Calculated properties

Calculations on Ba1 Mg5 Tl2 [Immm] with DFT (r2SCAN) yield a V/N of 27.6 Å3/atom.

With r²SCAN+rVV10, we obtain for tetragonal CuBSe<sub>2</sub> (110)/hexagonal MoTe<sub>2</sub> (0001), lattice match 2 a work per unit area to separate the interface into two free surfaces of 0.262 J m⁻², a d<sub>min</sub> (film–substrate) of 3.54 Å and an interface dipole of -0.101 eV.

With r²SCAN+rVV10, we obtain for Pt(001) on Sc2O3(110) (bixbyite structure) (remark: this method failed a lab check: a work of adhesion's change between two substrates) a reversible work per unit area to separate the interface into two free surfaces of 1.50 J m⁻², a W<sub>ad</sub> (capped at 2γ_metal) of 1.50 J m⁻² and a Young contact angle θ<sub>Y</sub> of 113 degrees.

Calculations on tetragonal NbAs (001) on top of tetragonal TeO<sub>2</sub> (100) with r²SCAN+rVV10 with HSE06 band edges (remark: this method failed a lab check: a barrier's change between two metals on one substrate) yield a Schottky barrier to the conduction band of 2.13 eV and a Schottky barrier to the valence band of 2.00 eV.